Computed values

Task: estimate the r2SCAN+rVV10 result for monoclinic TaSb2(001) on top of cubic In2O3(110).
Answer: minimum interfacial distance 1.85 angstrom and interface dipole (ID) -0.152 eV

Q: What does r2SCAN+rVV10 with HSE06 band edges give for cubic SrO(100) deposited on monoclinic Y2MoO6(100), fit 2?
A: The ΔEv (SrO relative to Y2MoO6) is 0.413 eV and the ΔEc (SrO relative to Y2MoO6) is 1.86 eV.

Task: estimate the r²SCAN result for SrPtIn2 (Cmcm).
Answer: energy released on reaction with solid magnesium 0.48 eV per Mg atom and mass of Mg taken up in step 1 relative to initial sample mass 4.7 %

Task: estimate the r2SCAN+rVV10 with HSE06 band edges result for B1 KF(100) deposited on cubic La2Hf2O7(110).
Answer: ΔEv (KF relative to La2Hf2O7) -2.13 eV and ΔEc (KF relative to La2Hf2O7) 0.367 eV